TaVGe (P4/nmm) | HSE12s | calculated VBM–CBM gap: 0.00 eV
SbInO₃ (R3c) | vdW-DF | calculated VBM–CBM gap: 2.55 eV
Ti₂NbSi₂ (P4/mbm) | PBEsol+DMFT | calculated VBM–CBM gap: 0.00 eV
WHfMo₂S₈ (P6̄m2), in the WTiMo₂S₈ lattice | HSEsol+SOC | calculated VBM–CBM gap: 0.00 eV